When GeHfSiW [Pmmm] is calculated with LDA, the mean density of states in a window of roughly ±0.4 eV centred on E$_{F}$ is 0.534 states/eV per atom.
We ran PBEsol on rutile-type zirconium dioxide (biaxial ε$_{∥}$ = +1%, (001) plane) and found that its elastic strain energy is 2.401 meV per atom and its average in-plane stress (tensile positive) is 3.303 GPa.